Calculated properties

We ran r²SCAN+rVV10 on Ba4PtO6 (space group R-3c, #167) and found that its G-modulus is 42 GPa and its elastic modulus is 109 GPa.
When interstitial Fe in In7AlAs8 (space group F-43m) is calculated with the study of a defect (r²SCAN+rVV10, against HSE06's band edges), the mid-gap defect formation energy in the most favourable chemical-potential limit is 1.72 eV and the midgap interstitial formation energy E_form relative to the elemental phase is 1.72 eV.